Computed values

amorphous HfF4 model, reaction Hf* + 4 F* + 4 CH3OH(g) → Hf vacancy + Hf(OCH3)4(g) + 4 HF(g) at a top Hf atom (originally bonded to 6 F), 1.39 nm² cell | HSE06-D3(BJ)//r²SCAN+rVV10 (remark: r2SCAN+rVV10 missed its lab check on which materials etch; one site of one small amorphous model) | overall reaction energy per removed atom: 4.43 eV
gas-phase ligand exchange Rh(Me-amd)(CO)2 + Al(CH3)3 → Rh(CH3)(CO)2 + Al(Me-amd)(CH3)2, Me-amd: N,N'-dimethylacetamidinate | PBE0-D3(BJ) on a saddle from the learned potential OrbMol-v2 (remark: not checked against measurements; DFT didn't confirm this saddle) | electronic energy of the transition structure in step 2 of the 2-step singlet mechanism referenced to the isolated reactants: -148.0 kJ/mol
rutile TiO2 with 2 Ti replaced by In and 1 oxygen vacancy in a supercell of 16 formula units, lowest arrangement found, stress-free, space group P1, the ideal rutile cell's axes a ≤ b, single domain at 0 K and fixed strain | r²SCAN+rVV10 with PBEsol's Born charges and ε∞ (remark: this method missed its lab check; the rutile cell can't hold a distortion that may lower it; undoped rutile TiO2 comes out much too soft) | mean static relative permittivity: 88.7 | ε_a(0): 58.4 | b-axis static dielectric constant: 57.5 | static dielectric tensor component ε_cc: 150
gaseous Cr(CO)5(PH3), name: pentacarbonyl(phosphine)chromium | G0W0@ωB97X-D3(BJ)//ωB97X-D3(BJ) (remark: not checked against measurements) | ionisation energy of occupied level 7, counted from the highest, degenerate levels grouped: 14.7 eV | ionisation energy of occupied level 8, counted from the highest, degenerate levels grouped: 15.3 eV | ionisation energy of occupied level 9, counted from the highest, degenerate levels grouped: 15.8 eV | ionisation energy of occupied level 10, counted from the highest, degenerate levels grouped: 16.5 eV | ionisation energy of occupied level 11, counted from the highest, degenerate levels grouped: 18.6 eV | ionisation energy of occupied level 12, counted from the highest, degenerate levels grouped: 19.3 eV
α-cristobalite SiO2(101) with 4.9 single silanols per nm², adsorbed product of the step O-Si(OEt)3* + O3 → O-Si(OEt)2(OCHMe-OOOH)* (earlier: Si(OEt)4 binds at O-H and loses OEt as EtOH), coverage 0.61 per nm² | r²SCAN on r²SCAN+rVV10 geometries (remark: the product may have lower forms) | adsorbate-induced vacuum level shift relative to the adsorbate-free surface: -0.67 eV
Ru(0001) with one fcc-bound H atom per top-layer Ru atom, C atom (bonded to F, and to 3 Ru of the surface) of intact adsorbed CF, coverage 0.99 per nm² | RPBE ΔSCF on r²SCAN+rVV10 geometries (remark: not checked against measurements; at best metastable, as a reacted form is lower; a bond of the surface opens) | work-function-corrected C 1s binding energy shift vs. C with 4 bonded H neighbours in CH4 vapour (Φ of the adsorbate-free surface added): -0.98 eV
S vacancy complexed with NH near the amorphous HfO2/monolayer WS2 interface, 1.5 Å into the monolayer WS2 from interface 1 | TASK (remark: one site in one model; one charge is only metastable; the passivant doesn't stay bonded at the defect; includes a wider rearrangement of the stack; the same calculation in HSE06 missed its lab check) | trap energy above the valence band of 1L WS2, +2/+1 transition: -0.53 eV
amorphous In-Ga-Zn oxide (In:Ga:Zn = 3:2:1), In atom (bonded to 5 O; 2.55 Å from the defect) at an O vacancy (charge +2; the missing O was bonded to 2 In, 1 Ga and 1 Zn; nearest metals In at 2.4 Å, In at 2.5 Å, Ga at 2.6 Å, Zn at 2.9 Å and Zn at 3.0 Å) | LAK on r²SCAN geometries (remark: such values missed their lab check, which had only other elements; a learned potential made the glass) | quadrupole coupling constant C_Q of ¹¹⁵In: -272 MHz